With GGA-PBE, we obtain for L12 PdCu3 (space group Pm-3m) a length of lattice vector a of 3.728 angstrom. Measurements on it find a = 3.662 Å (α', ordered Cu3Au type).
Calculations on a substitutional germanium impurity at the antimony site (Ge_Sb) (next to 1 B and 3 Ga) in BGaSb2 (space group R3m) (Ge doping level: 12.5%) with r²SCAN yield a length of lattice vector a of 3.946 angstrom, an average distance from the impurity site to the 4 nearest atoms of 2.321 angstrom and a relative change in mean atomic volume of -3.946 %.
With GGA-PBEsol, we obtain for CrO6Re (space group P4/mmm) (remark: doubtful) a length of lattice vector a of 3.677 angstrom, a unit-cell parameter c of 7.331 angstrom, a theoretical density of 5.600 g/cm3, an average nearest-neighbor distance of 1.835 angstrom and a mean Cr–neighbor distance (6 nearest neighbors) of 1.838 angstrom.
With PBE+D3(BJ), we obtain for N substituting for Se in MoSSe (space group P-3m1) (under -3% of biaxial strain in the (0001) plane (on the ordered crystal's own axes), 25% N) a length of lattice vector a of 3.115 angstrom, a unit-cell parameter c of 12.08 angstrom, an average distance from the impurity site to the 3 nearest atoms of 2.039 angstrom and a relative change in mean atomic volume of -3.853 %.
With GGA-PBEsol, we obtain for MoTi (space group Cmmm) a length of lattice vector a of 3.132 angstrom, a b-axis lattice constant of 4.627 angstrom, a unit-cell parameter c of 4.249 angstrom, a theoretical density of 7.756 g/cm3, an average nearest-neighbor distance of 2.639 angstrom and a shortest nearest-neighbor distance of 2.639 angstrom.
With GGA-PBE, we obtain for ordered Ge0.25Si0.75O2 (space group Cmmm) a length of lattice vector a of 6.047 angstrom, a b-axis lattice constant of 6.099 angstrom and a unit-cell parameter c of 5.500 angstrom.
With rev-vdW-DF2, we obtain for Bi substituting for Te (next to 3 Nb) in NbWTe4 (space group P-6m2) (1 in 16) a length of lattice vector a of 3.559 angstrom, a unit-cell parameter c of 14.24 angstrom, an average distance from the impurity site to the 3 nearest atoms of 3.008 angstrom and a relative change in mean atomic volume of 0.122 %.
With GGA-PBEsol, we obtain for HfN3Zr2 (space group P-3m1) a length of lattice vector a of 3.204 angstrom and a unit-cell parameter c of 7.866 angstrom.